First-principles data

[vdW-DF3-opt2] ZnCaBa, thin (100)-oriented layer, about 14 Å thick (on the ordered crystal's own axes), with Sr for the outermost Ca: near-Fermi-level density of states (DOS, window half-width ≈ 0.2 eV) = 1.014 states/eV per atom
[HSEsol] orthorhombic IrLaCa₂ in Pnma, orthorhombic: calculated Eg = 0.0 eV
[PBEsol+D3] orthorhombic K₂TeI₂Br₂ in Fmmm, orthorhombic: transverse elastic wave velocity in the polycrystal = 1.288 km s⁻¹, ΘD (elastic) = 128.6 K
[HSE06] tetragonal TiYMg₆ in P4/mmm, tetragonal, neutral Ti vacancy (V_Ti), 32-atom cell: near-Fermi-level density of states (DOS, window half-width ≈ 0.4 eV) = 0.443 states/eV per atom, near-EF spin polarization = -13.38 %, net spin magnetic moment per cell = 8.646 Bohr magnetons, largest local spin magnetic moment μ_spin = 1.970 Bohr magnetons
[SevenNet-l3i5 (machine-learned potential)] orthorhombic Cu₃Ca₂O₅ (100) surface in Cmmm, orthorhombic, 5.8 Å film: specific surface energy = 1.0 J/m2
[PBEsol+DMFT] tetragonal ZnIr₃Fe₂ in P4/mmm, tetragonal: long-time d-shell moment in the paramagnet (maximum over sites) = 1.247 Bohr magnetons, largest unscreened (instantaneous) d-shell local moment = 2.143 Bohr magnetons, mass enhancement factor = 2.149
[PBEsol] La3MnGa3Ge2 in P-62m (remark: not the ground state): transverse elastic wave velocity in the polycrystal = 2.539 km s⁻¹, ΘD (elastic) = 301.4 K
[r2SCAN+rVV10] tetragonal Al₅WNbTi in P4/mmm, tetragonal, substitutional Fe on the W site (Fe_W), 1 in 4: near-Fermi-level density of states (DOS, window half-width ≈ 0.4 eV) = 0.431 states/eV per atom, near-EF spin polarization = -1.44 %, net spin magnetic moment per cell = 3.959 Bohr magnetons, largest local spin magnetic moment μ_spin = 3.025 Bohr magnetons
[BLYP] tetragonal WZr₂Ge₂ (100) surface in P4/mbm, tetragonal, 6.8 Å film: near-Fermi-level density of states (DOS, window half-width ≈ 0.2 eV) = 0.996 states/eV per atom
[PBEsol] cubic perovskite MoBaO₃, substitutional Si on the Mo site (Si_Mo), 1 in 8 (remark: doubtful): ΔE_sub = -0.6 eV
[HSE06] Zr3Ir2NiZn2Ga in Cm, neutral Ga-on-Ir antisite, 27-atom cell: near-Fermi-level density of states (DOS, window half-width ≈ 0.4 eV) = 0.457 states/eV per atom
[r2SCAN+rVV10] tetragonal Cu₃NiPt₂ (001) surface in I4₁/amd, tetragonal, 22.0 Å film: near-Fermi-level density of states (DOS, window half-width ≈ 0.2 eV) = 0.858 states/eV per atom
[HSE06] tetragonal ordered Mg₀.₂₅Hg₀.₇₅Te in I4̄2m, tetragonal, substitutional Ga on the Hg site (Ga_Hg) (site 1 of 2), 1 in 12: calculated widest gap in the density of states around EF = 0.649 eV, calculated gap between the highest occupied and lowest unoccupied levels = 0.000 eV
[r²SCAN] AlCr₂C MAX phase, substitutional Ta on the Cr site (Ta_Cr), 1 in 16 (remark: doubtful): near-Fermi-level density of states (DOS, window half-width ≈ 0.4 eV) = 0.539 states/eV per atom, near-EF spin polarization = 9.12 %, net spin magnetic moment per cell = 12.85 Bohr magnetons, largest local spin magnetic moment μ_spin = 1.513 Bohr magnetons
[PBEsol] pyrite-type MgSe2 in Pa-3, I substituting for Se, 1 in 16: ΔE_sub = 0.7 eV
[PBEsol+DMFT] orthorhombic MoSi₂ (001) surface in Pnma, orthorhombic, 4.2 Å film: long-time d-shell moment in the paramagnet (maximum over sites) = 0.149 Bohr magnetons, largest unscreened (instantaneous) d-shell local moment = 1.752 Bohr magnetons, mass enhancement factor = 1.126
[r²SCAN] Ga3Al3P4Sb2 in Cm, neutral Al vacancy (site 3 of 3), 36-atom cell, from the pure elements: energy of formation = 3.1 eV
[r2SCAN+D4] orthorhombic CdSr₂PAs in Cmc2₁, orthorhombic: mean atomic volume = 28 Å^3/atom
[PBEsol] monoclinic BiCuO₃ (001) surface in P2₁/c, monoclinic, 12.6 Å film: ionisation energy = 5.4 eV
[SevenNet-l3i5 (machine-learned potential)] trigonal ordered Ga₀.₅Al₀.₅P₀.₇₅Sb₀.₂₅ in P3m1, trigonal, neutral antisite Al on the Sb sublattice (Al_Sb), 32-atom cell, from the pure elements: energy of formation = 0.9 eV
[r²SCAN] orthorhombic In₇NP₆ in Imm2, orthorhombic, neutral P vacancy (V_P) (site 3 of 3), 28-atom cell: calculated gap between the highest occupied and lowest unoccupied levels = 0.000 eV
[r²SCAN] monoclinic Pb₃SSe₂ in P2₁/m, monoclinic, neutral Pb vacancy (V_Pb) (next to 3 S and 3 Se), 24-atom cell, from the pure elements: energy of formation = 2.6 eV
[PBEsol+DMFT] CuZrBr6 in C2, neutral Zr vacancy, 32-atom cell: long-time d-shell moment in the paramagnet (maximum over sites) = 0.033 Bohr magnetons, largest unscreened (instantaneous) d-shell local moment = 0.301 Bohr magnetons
[SevenNet-0 (machine-learned potential)] monoclinic CuAu₃Pd₂ in C2/m, monoclinic, neutral antisite Au on the Pd sublattice (Au_Pd) (site 3 of 3), 36-atom cell, from the pure elements: energy of formation = 0.1 eV